Calculated properties

vdW-DF-cx run on Ca5(PO4)3F (P63/m) finished: elastic constant C33 = 186 GPa, elastic constant C44 = 31.7 GPa, elastic constant C66 = 49.4 GPa; vs experiment: C33 = 180.5 GPa (fluorapatite, single crystal, 298 K), C44 = 41.5 GPa (fluorapatite, sonic velocity), C66 = 49.5 GPa (fluorapatite, single crystal, 298 K, natural crystal, ultrasonic pulse superposition)
B3LYP run on Ni3V2O8 (Cmce) finished: elastic constant C33 = 226 GPa, elastic constant C44 = 66.0 GPa, elastic constant C66 = 62.0 GPa
BEEF-vdW run on ScAlO3 perovskite (Pnma) finished: elastic constant C33 = 376 GPa, elastic constant C44 = 113 GPa, elastic constant C66 = 146 GPa
BEEF-vdW run on GaAs finished: elastic constant C33 = 93.1 GPa, elastic constant C44 = 49.3 GPa, elastic constant C66 = 49.3 GPa; vs experiment: C44 = 59.4 GPa (zinc blende, 300 K)